| compound | symmetry | theory | result |
|---|---|---|---|
| trigonal Cs3LaBi2O6 | P-3m1, #164 | r²SCAN+rVV10 | conduction-band effective mass parallel to the ab plane 1.4 m₀; effective electron mass in the c direction 5.3 m₀ |
| orthorhombic Mg3Mn2O8 | Cmce, #64 | r²SCAN+U | C44 57.7 GPa; C55 80.7 GPa; C66 67.5 GPa |
| monoclinic hafnium oxide | C2/m, #12 | r2SCAN meta-GGA | average QTAIM atomic volume of Hf 10.5 Å3; average QTAIM atomic volume of O 16.1 Å3 |
| trigonal AgRuTaO6 | P312, #149 | r2SCAN meta-GGA | logarithmic volume derivative of the magnetic moment -0.07; bulk modulus 93.1 GPa |
| tetragonal SrLaON | P4/mmm, #123 | r2SCAN meta-GGA | rigidity modulus 66.4 GPa; modulus of elasticity in tension 166 GPa; Poisson's ratio (μ) 0.25; density 5.93 g/cm3; bulk modulus 112 GPa; universal elastic anisotropy index 0.01 |
| monoclinic Zn4B2O7 | C2, #5 | r²SCAN shifted to the HSE06 gap | energy at which direct absorption first reaches 1 per micrometre 3.99 eV; theoretical optical absorption onset relative to E_g 0.22 eV; energy at which direct absorption first reaches 10 per micrometre 5.61 eV; direct contribution to the absorption coefficient at 589 nm 0.00 per μm; η_max of an ideal 0.5 μm thick solar cell (direct transitions only) 0.0 % |
| tetragonal HfTiMoZn | P4mm, #99 | r2SCAN meta-GGA | real part of the relative permittivity at 633 nm 3.5; imaginary part of the relative permittivity at 633 nm 16 |
| rhombohedral Na4Y3TiS8 | R-3m, #166 | r2SCAN meta-GGA | density of states effective mass for electrons 3.8 m₀; effective density of states in the conduction band at room temperature 1.8e+20 cm⁻³; CB1–CB2 separation within the CBM spin channel 0.00 eV; effective hole mass 6.3 m₀; density-of-states mass m_d* for holes 8.6 m₀; N_V (300 K) 6.4e+20 cm⁻³ |